Compound	Symmetry	Functional	Result
LaRbO2	P6_3/mmc	r2SCAN shifted to the HSE06 gap	n⊥c (λ = 589 nm) 1.92; index of refraction for c-polarized light (589 nm) 1.83
CrCuAsO6	P4_2nm	r2SCAN+U	effective mass of electrons in the (001) plane 0.91 m0; me*[001] 3.9 m0
NbCdLiO4	Cmcm	r2SCAN	a-axis hole effective mass 1.6 m0; hole effective mass along [001] 2.1 m0; hole effective mass along [010] 2.5 m0
TlLiTeSe3	Cmcm	r2SCAN+rVV10	absorption cross section per particle volume (C_abs/V) for a small sphere immersed in water, 400 to 700 nm 15 μm²/μm³; absorption cross section per particle volume (C_abs/V) for a small sphere immersed in water, 700 to 1350 nm 2.8 μm²/μm³